Computed values

Rh(cyclo[CCH2CH2CHCHCH2CH2CH])(C5H4Et)/Rh(100)
functional: r²SCAN+rVV10//rev-vdW-DF2
remark: the same calculation in rev-vdW-DF2 missed its lab check; an adsorbate's ring lies on the surface, and has nearly left its metal; some starts fell apart, so it may be short-lived
formation energy (against Rh(s), CH4(g) and H2(g)): 12.55 eV

SiF3 adsorbed on Si-terminated NbSi2(10-12) precovered with 5.2 Cl per nm², 1.53 nm² cell
functional: r²SCAN+rVV10//rev-vdW-DF2
remark: the same calculation in rev-vdW-DF2 missed its lab check on clean surfaces
formation energy (against HF(g), SiH4(g) and H2(g)): -4.56 eV
change in adsorption energy from the clean surface (positive if weaker): 0.10 eV

Ir(acac) adsorbed on Ir(100), acac: acetylacetonate
functional: optB88-vdW//rev-vdW-DF2
remark: the same calculation in rev-vdW-DF2 missed its lab check
formation energy (against Ir(s), CH4(g), H2O(g) and H2(g)): 4.18 eV

AlCp adsorbed on Al-terminated D023-ZrAl3(110)
functional: r²SCAN+rVV10//rev-vdW-DF2
remark: the same calculation in rev-vdW-DF2 missed its lab check
formation energy (against AlCp(g)): -2.12 eV
formation energy (against Al(s), CH4(g) and H2(g)): 5.63 eV

HCOO adsorbed on CH2CHCHCH2-precovered Ru(0001) with 2.0 CH2CHCHCH2 per nm², periodic surface cell of 1.02 square nanometres
functional: optB88-vdW//rev-vdW-DF2
remark: the same calculation in rev-vdW-DF2 missed its lab check on clean surfaces
formation energy (against H2O(g), CH4(g) and H2(g)): 0.49 eV
change in adsorption energy from the clean surface (positive if weaker): -0.05 eV

O vacancy holding one H in amorphous In-Ti oxide (In:Ti = 5:1), averaged over sites, Fermi level at EC, chemical potentials from ½O2 and ½H2
functional: HSE06 (relaxed in HSE06)
remark: a learned potential made the glass; not checked against measurements; single trapped electrons weren't searched, and may be lower in hybrids; some of its traps are shallow in r2SCAN, and may ionise in a larger cell; at some sites another trap is over 1 eV lower
formation energy (charge -1): 4.50 eV

nitrogen in place of carbon close to where SiO2 meets the polar surfaces of the 4H polytype of SiC, 1.5 Å into the 4H-SiC from interface 1, the Si face, (0001), of 4H-SiC against SiO2, at a site bonded to 4 Si, Fermi level at the VBM of 4H-SiC, against N2 molecules and graphite
functional: HISS
remark: one site in one model; not checked against measurements
formation energy (charge +1): -2.81 eV
formation energy (charge 0): 0.60 eV
formation energy (charge -1): 4.52 eV

V_Si near the SiO2/Si0.75Ge0.25(110) interface (Si0.75Ge0.25 pseudomorphic to Si), 0.8 Å into Si0.75Ge0.25 from interface 2, site bonded to 1 O + 3 Si, EF at the Si0.75Ge0.25 VBM, against Si
functional: HSE06 hybrid DFT
remark: one site in one model; includes a wider rearrangement of the stack; its rebonding leaves an atom further out short of a bond; not converged with the cell's size; not checked against measurements
formation energy (charge +2): 3.65 eV

CH3C(CH2)N on the Al/Cu-terminated (101) facet of the θ phase of CuAl2
functional: optB88-vdW//rev-vdW-DF2
remark: the same calculation in rev-vdW-DF2 missed its lab check
formation energy (against CH4(g), NH3(g) and H2(g)): 2.31 eV

AlCp adsorbed on Al/Cu-terminated η2-CuAl(001) (axes b < c < a)
functional: r²SCAN+rVV10//rev-vdW-DF2
remark: the same calculation in rev-vdW-DF2 missed its lab check
formation energy (against AlCp(g)): -1.39 eV
formation energy (against Al(s), CH4(g) and H2(g)): 6.35 eV

an O vacancy near the interface of amorphous ZrO2 on amorphous SiO2, 0.6 Å into the amorphous ZrO2 from interface 2, at a site bonded to 1 Si + 2 Zr, Fermi level at the VBM of amorphous ZrO2, against O2 molecules
functional: HISS
remark: one site in one model; the defect moves or rebonds away from this site; a lower structure may be missing; not checked against measurements
formation energy (charge +2): -3.46 eV

In on Hf's site near the interface of amorphous HfO2 on amorphous InGaZn4O7, 1.1 Å into the amorphous HfO2 from interface 2, at a site bonded to 6 O, Fermi level at the VBM of amorphous InGaZn4O7, against tetragonal In and hcp Hf
functional: HISS
remark: one site in one model; a hybrid's energy for a metal is a doubtful reference; not checked against measurements
formation energy (charge +1): 5.91 eV
formation energy (charge 0): 8.05 eV

Al(CH3)2Cp adsorbed on Al-terminated NiAl(100)
functional: r²SCAN+rVV10//rev-vdW-DF2
remark: the same calculation in rev-vdW-DF2 missed its lab check; an adsorbate's ring lies on the surface, and has nearly left its metal
formation energy (against Al(CH3)2Cp(g)): -2.79 eV
formation energy (against Al(s), CH4(g) and H2(g)): 5.10 eV

near-interface germanium interstitial in HfO2/SiO2/strained Si0.75Ge0.25(001) (lattice-matched in plane to Si), 0.9 Å into the Si0.75Ge0.25 from interface 4, the lower (001) face of Si0.75Ge0.25 against SiO2, bonded to 3 O at charge +2, bonded to 2 Si at charge -1, Fermi level at the VBM of Si0.75Ge0.25, against Ge
functional: r2SCAN meta-GGA
remark: one site in one model; its depth differs with its charge; not checked against measurements
formation energy (charge +2): 3.25 eV

O monovacancy near the interface of ZnO(11-20) capped with amorphous Al2O3, within amorphous Al2O3 at 5.3 Å from interface 2, bonded neighbors of site: 3 Al, EF − EV(ZnO) = 0, vs. molecular O2
functional: HSE06 hybrid DFT
remark: one site in one model; a nearby site is lower; a lower state of another sort isn't counted; not converged with the cell's size; a lower structure may be missing; not checked against measurements
formation energy (charge +2): -0.97 eV

Al vacancy near the SiO2/polar-Al0.25Ga0.75N interfaces, 5.9 Å into the Al0.25Ga0.75N from interface 1, the metal face, (0001), of Al0.25Ga0.75N against SiO2, at a site bonded to 4 N, Fermi level at the VBM of Al0.25Ga0.75N, against fcc Al
functional: HSE06 hybrid DFT
remark: one site in one model; not converged with the cell's size; an unsure charge correction; a hybrid's energy for a metal is a doubtful reference; not checked against measurements
formation energy (charge -2): 12.05 eV
formation energy (charge -3): 14.20 eV

Zr on Al's site near the interface of amorphous ZrO2 on amorphous Al2O3, 1.0 Å into the amorphous Al2O3 from interface 1, at a site bonded to 5 O, Fermi level at the VBM of amorphous ZrO2, against hcp Zr and fcc Al
functional: HISS
remark: one site in one model; a hybrid's energy for a metal is a doubtful reference; not checked against measurements
formation energy (charge +1): -4.97 eV
formation energy (charge 0): 0.48 eV

c-C(CH2O)CHCHCHCH/Pt(111)
functional: rev-vdW-DF2
remark: this method missed its lab check
formation energy (against H2O(g), CH4(g) and H2(g)): 6.00 eV

atomic H coadsorbed with 3.6 preadsorbed PF3 per nm² on Mo(110), periodic surface cell of 1.12 square nanometres
functional: rev-vdW-DF2
remark: this method missed its lab check on clean surfaces
formation energy (against H2(g)): -0.70 eV
change in adsorption energy from the clean surface (positive if weaker): 0.00 eV

O interstitial in amorphous In-Ga-Zn-O (In:Ga:Zn = 2:1:2), at a site where it rests at charge 0 as a peroxide ion, with O bonded to Zn at 2.10 Å, In at 2.20 Å, In at 2.23 Å, and O bonded to In at 2.30 Å, In at 2.41 Å, In at 2.44 Å, Fermi level at the conduction band minimum, against ½O2
functional: HSE06 hybrid DFT
remark: a learned potential made the glass; not checked against measurements, and a related check on crystals missed; one site in one model
formation energy (charge 0): 1.00 eV
formation energy (charge -2): -0.83 eV

CH3CHCH3 adsorbed on the Al-terminated Ni2Al3(10-11) surface
functional: optB88-vdW//rev-vdW-DF2
remark: the same calculation in rev-vdW-DF2 missed its lab check
formation energy (against CH4(g) and H2(g)): 0.98 eV

Si_Al defect near the interface between amorphous Al2O3 and the amorphous SiO2 beneath it, 4.9 Å into the amorphous Al2O3 from interface 2, at a site bonded to 5 O, Fermi level at the VBM of amorphous Al2O3, against Si and fcc Al
functional: r2SCAN meta-GGA
remark: one site in one model; not checked against measurements
formation energy (charge +2): 0.00 eV

an O vacancy near the interface of HfO2/SiO2 on Si(001), 0.1 Å into the amorphous HfO2 from interface 3, the second interface of SiO2 with HfO2, at a site bonded to 2 Hf + 1 Si, Fermi level at the VBM of Si, against O2 molecules
functional: HISS
remark: one site in one model; a lower structure may be missing; not checked against measurements
formation energy (charge +2): 5.44 eV

TaBr on Al3Ta(110) with Al termination and an I precoverage of 2.9 per nm², periodic surface cell of 1.4 square nanometres
functional: RPBE//rev-vdW-DF2
remark: the same calculation in rev-vdW-DF2 missed its lab check on clean surfaces; an adsorbed state may be short-lived
formation energy (against Ta(s), HBr(g) and H2(g)): -0.45 eV
change in adsorption energy from the clean surface (positive if weaker): -0.20 eV